Q: What does r2SCAN give for Ca4RhPd3 (P4/mmm)?
A: The cell volume per atom is 21 Å3/atom.